crystal	space group	case	method	result
MgZnO2	P3m1	(11-20) surface, 8.2 Å film	PBE+D3	ionisation energy 5.73 eV
TiSiC2	P3m1	neutral Si vacancy (V_{Si}), periodic cell with 36 atoms	PBEsol	average displacement of first-nearest-neighbor atoms away from the defect site -0.673 Å; maximum atomic displacement in the host lattice 1.764 Å